First-principles data

r2SCAN gives Hf2Sr2O5Te (I422) (at 6 GPa) a mean electron effective mass of 0.91 electron masses.
r2SCAN gives Al10WNb (P312) (+3% biaxial strain in the (0001) plane) a lattice constant a of 5.054 Å, a lattice constant c of 8.788 Å, a density of 4.670 g/cm³, a mean distance to the nearest neighbour of 2.751 Å, a shortest distance from W to its first shell of neighbours of 2.734 Å and a longest distance from W to its first shell of neighbours of 2.918 Å.